DFT results

exchange reaction GaH<sub>2</sub>(C<sub>2</sub>H<sub>5</sub>)(g) + BH<sub>3</sub>(g) → GaH<sub>3</sub>(g) + BH<sub>2</sub>CH<sub>2</sub>CH<sub>3</sub>(g) by ωB97X-D3(BJ) → length of the reacting Ga–C bond in the first reactant 1.97 angstrom, first-reactant Mayer bond order for the Ga–C bond that undergoes reaction 1.01, Hirshfeld stockholder charge of the first reactant's gallium atom 0.42 e, length of the reacting B–H bond in the second reactant 1.20 angstrom, Mayer bond order of the second reactant's reacting boron–hydrogen bond 0.98, B Hirshfeld charge (reactant 2) 0.18 e